Computed values

Q: What does r2SCAN+rVV10//rev-vdW-DF2 give for Me-amd* + SiCl$_2$* formation from SiCl$_2$N(C(CH$_3$)(NCH$_3$))(CH$_3$)* on (100)-oriented, Co/Si-terminated CoSi (Me-amd: N,N'-dimethylacetamidinate) (remark: not checked against measurements; the slab's lower magnetic state isn't used)?
A: The reaction energy (each species adsorbed separately) is 0.09 eV.

Q: What does optB88-vdW//rev-vdW-DF2 give for the reaction CHCHC* → CCHC* + H* on Rh(111) (remark: not checked against measurements)?
A: The reaction energy (each species adsorbed separately) is 0.32 eV.

Task: estimate the r2SCAN+rVV10//rev-vdW-DF2 result for H atom transfer from adsorbed SiH$_2$Cl to the Si-terminated Mo$_5$Si$_3$(110) surface, leaving SiHCl* (remark: not checked against measurements).
Answer: reaction energy (each species adsorbed separately) -0.06 eV

Task: estimate the RPBE//rev-vdW-DF2 result for splitting of Mo(CH$_3$)Cl* into co-products MoCl* and CH$_3$* on the (321) face of molybdenum (remark: this method puts whole depositions too far uphill).
Answer: reaction energy (each species adsorbed separately) -0.53 eV

Q: What does rev-vdW-DF2//r2SCAN+rVV10 give for the reaction HfCl4 → HfCl3* + Cl* at a full inhibitor layer of pyrrole (bound by pyrrole → C4H4N* + ½ H2; 4.0 per nm²), less one molecule per cell, on pristine Cu(111) (simulation cell cross-section 1.48 nm²) (remark: not checked against measurements; the inhibitors move aside, over an unknown barrier)?
A: The reaction energy (from the separated reactants to the adsorbed products) is -1.26 eV.

Task: estimate the optB88-vdW//rev-vdW-DF2 result for the reaction Ir(CO)3* → Ir(CO)2* + CO* on Ir(111) (remark: this method puts whole depositions too far uphill).
Answer: reaction energy (each species adsorbed separately) -0.31 eV

Task: estimate the r2SCAN+rVV10 result for the etch step (*Si)2(*SiH)GeH + H(g) → (*Si)(*SiH)GeH2 + *Si• (H• breaking the Ge-Si back bond, from the Ge side) on Si0.5Ge0.5(100)-(2×1), with one H on each dimer atom (at a site where one Ge atom starts bonded to H at 1.54, Si at 2.40, Si at 2.41, Si at 2.44 Å, 1.22 nm² cell) (remark: not checked against measurements; one random arrangement of the alloy).
Answer: reaction energy (from the separated reactants to the product) -0.89 eV

Q: What does r2SCAN+rVV10//rev-vdW-DF2 give for c-[C(C(CH$_2$)$_2$)CH(O)CHC(CH$_2$)CHCH]* + O* → c-[C(C(CH$_2$)$_2$)CH(O)CHC(CH)CHCH]* + OH* on Ru(0001) (remark: not checked against measurements)?
A: The reaction energy (each species adsorbed separately) is 1.17 eV.

Task: estimate the optB88-vdW//rev-vdW-DF2 result for TaF$_3$* → TaF$_2$* + F* on the N-terminated ε-TaN(10$\bar{1}$1) surface (remark: this method puts whole depositions too far uphill).
Answer: reaction energy (each species adsorbed separately) -0.49 eV

Q: What does rev-vdW-DF2 give for the decomposition of adsorbed SiF$_3$ to adsorbed SiF$_2$ and adsorbed F on the silicon-terminated (10$\bar{1}$1) face of hexagonal MoSi$_2$ (remark: not checked against measurements)?
A: The reaction energy (each species adsorbed separately) is -0.04 eV.

Task: estimate the r2SCAN+rVV10 result for the reaction O-H* + SiH3(NiPr2) → O-SiH3* + HNiPr2 (first ligand exchange) on a-InGaZnO$_4$ with 6.9 OH/nm² (periodic surface cell, 1.16 nm²) (remark: not checked against measurements; one patch of a glass that a learned potential made; the by-product is still bonded).
Answer: reaction energy (from the separated reactants to the adsorbed products, before desorption) -1.29 eV and desorption energy of the gaseous product 0.52 eV

Q: What does rev-vdW-DF2 give for the dissociation of adsorbed CH$_2$CH into adsorbed CH$_2$ and CH on the Si-terminated CoSi$_2$(111) surface (remark: not checked against measurements)?
A: The reaction energy (each species adsorbed separately) is 0.95 eV.

Q: What does optB88-vdW//rev-vdW-DF2 give for the reaction Ti(cyclo[CCHCHCHCH])(N(CH3)2)3* → Ti(N(CH3)2)3* + cyclo[CCHCHCHCH]* on Al-terminated γ-TiAl(110) (remark: this method puts whole depositions too far uphill)?
A: The reaction energy (each species adsorbed separately) is -0.46 eV.

Task: estimate the ωB97M-V//r2SCAN+rVV10 result for the reaction RuCp2 → Ru(C5H5)* + C5H5* (RuCp2 = bis(cyclopentadienyl)ruthenium) on a-Al$_2$O$_3$ (7.2 OH/nm²) (simulation cell cross-section 1.11 nm²) (remark: not checked against measurements; one patch of a glass that a learned potential made; the slab has a lower form).
Answer: reaction energy (from the separated reactants to the adsorbed products, with the surface annealed) 2.07 eV

Q: What does r2SCAN+rVV10//rev-vdW-DF2 give for the elementary step NH$_3$* + F* → NH$_2$* + HF* on Al/Rh-terminated RhAl(110) (remark: not checked against measurements)?
A: The reaction energy (each species adsorbed separately) is 1.05 eV.

Q: What does rev-vdW-DF2 give for the reaction Ti(CH3)Cp2* → TiCp2* + CH3* on Si-terminated C54-TiSi2(111) (remark: this method puts whole depositions too far uphill)?
A: The reaction energy (each species adsorbed separately) is -0.18 eV.

Q: What does HSE06-D3(BJ)//r2SCAN+rVV10 give for the reaction NH2* + triazole → C2H2N3* + NH3 (triazole = 1,2,4-triazole) on a-Si$_3$N$_4$ with 4.3 NH$_2$/nm² and 4.3 NH/nm² (simulation cell cross-section 1.16 nm²) (remark: not checked against measurements; its edge-sharing tetrahedra may be unusually reactive; one patch of a glass that a learned potential made; the slab has a lower form)?
A: The reaction energy (from the separated reactants to the adsorbed products) is -0.80 eV, the reaction energy (from the separated reactants to the separated products) is -0.33 eV and the desorption energy of the gaseous product is 0.46 eV.

Task: estimate the RPBE//rev-vdW-DF2 result for δ-Ni$_2$Si(100) (axes b < a < c), Ni-terminated: cyclo[CH(CH$_2$CH$_3$)CH$_2$CH$_2$CH$_2$CH$_2$]* → cyclo[C(CH$_2$CH$_3$)CH$_2$CH$_2$CH$_2$CH$_2$]* + H* (remark: not checked against measurements).
Answer: reaction energy (each species adsorbed separately) 0.81 eV

Task: estimate the optB88-vdW//rev-vdW-DF2 result for the reaction CH3N(CH2)CH3* → CH3N(CH)CH3* + H* on Al/Ni-terminated NiAl(110) (remark: not checked against measurements).
Answer: reaction energy (each species adsorbed separately) 0.25 eV

Task: estimate the r2SCAN on r2SCAN+rVV10 geometries result for the reaction Si-CH3 + H2S → Si-SH + CH4 of one molecule with one Si-CH3 bond in organosilicate glass (SiCOH) with two methyl groups to three Si (modelled as Si27C18O45H54) (at one 1.84 Å bond picked for a low transition state, with the attacked Si bonded to 3 O and 1 C, and the leaving C to 3 H and 1 Si at angles of 109°, 112° and 112° to the bond) (remark: the same calculation in r2SCAN+rVV10 missed its lab check on reaction energies; the glass is a bond-switching model).
Answer: reaction energy (from the free gas and the empty glass, with the by-product removed to the gas, negative if favourable) -0.69 eV

Q: What does r2SCAN+rVV10//rev-vdW-DF2 give for the dissociation of adsorbed SiH$_3$ into adsorbed SiH$_2$ and H on Ni(111) (remark: not checked against measurements)?
A: The reaction energy (each species adsorbed separately) is -0.22 eV.

Task: estimate the rev-vdW-DF2 result for the elementary step CH$_3$CHCH$_2$* → CH$_3$CHCH* + H* at the Hf/N-terminated (100) surface of HfN (remark: not checked against measurements; the program warned about an electronic state).
Answer: reaction energy (each species adsorbed separately) 0.17 eV

Q: What does r2SCAN+rVV10//rev-vdW-DF2 give for the reaction TiCl4* + AlCl3* → AlCl4* + TiCl3* on Al-terminated Al3Ti(110) (remark: this method puts whole depositions too far uphill; may include the slab's own magnetism)?
A: The reaction energy (each species adsorbed separately) is 0.67 eV.

Q: What does RPBE//rev-vdW-DF2 give for the reaction AlI$_2$* + CuI* → AlI$_3$* + Cu* on the Al-terminated θ-CuAl$_2$(001) surface (remark: this method puts whole depositions too far uphill; the surface itself rearranges)?
A: The reaction energy (each species adsorbed separately) is 0.35 eV.